Crystal; System; Method; Remark; QCC C_Q for In-115 [MHz]
amorphous In-Ga-Zn oxide (In:Ga:Zn = 3:1:2); "In atom (bonded to 6 O; 2.59 Å from the defect) at an O vacancy holding one H (charge +1; as H on metal; the missing O was bonded to 3 In and 1 Zn; nearest metals Zn at 1.8 Å, In at 2.1 Å, In at 2.5 Å, In at 2.6 Å and Zn at 3.6 Å)"; HSE06 on r2SCAN geometries; "such values missed their lab check, which had only other elements; a learned potential made the glass"; -219
amorphous InGaZnO4 of low density (5.53 g/cm³); "In atom (bonded to 5 O; 3.53 Å from the defect) at an O vacancy holding one H (charge -1; as H on metal; the missing O was bonded to 1 Ga and 2 Zn; nearest metals Ga at 1.8 Å, Zn at 2.1 Å, Zn at 2.6 Å, In at 2.9 Å and Ga at 3.1 Å)"; LAK on r2SCAN geometries; "such values missed their lab check, which had only other elements; a learned potential made the glass; the structure isn't a minimum in HSE06; it may ionize in a larger cell; metals trap two of the electrons, and in HSE06 such forms are almost never as stable as charge +1; includes a lasting rearrangement of the glass"; -222